Computed values

- Ti2Fe2Ir2SnAl (space group P-4m2), uniaxially strained by -2% along [110]: HSE06 hybrid DFT DOS near EF (about ±0.2 eV) 0.112 states/eV per atom, spin polarization near the Fermi level 91.60 %, largest single-site spin moment (m_max) 1.074 μB, strain energy per atom 5.271 meV atom⁻¹, uniaxial normal stress (compression negative) -6.150 GPa
- Ba2CoLiN (space group P4/mmm): r2SCAN meta-GGA second-order elastic constant C33 213.3 GPa, second-order elastic constant C44 17.36 GPa, Poisson's ratio νH in the Hill approximation 0.268, longitudinal sound velocity vl (polycrystalline) 4.124 km s⁻¹, transverse sound velocity vt of the polycrystalline aggregate 2.321 km s⁻¹, Debye temperature from elastic constants 265.6 K
- krypton (space group Fm-3m): GLLB-SC (remark: doubtful: the result may owe much to the strain of another method's geometry) electron effective mass 0.56 m_e [experiment: Kr (solid, Fm-3m): electron mass 0.5 m_e (from Wannier series of methyl iodide impurity, impurity absorption spectra)]
- chalcopyrite magnesium germanium phosphide, (001) in-plane biaxial strain of +1%: PET-OMat-S (machine-learned potential) strain energy per atom 1.176 meV atom⁻¹, mean biaxial stress (tension positive) 0.808 GPa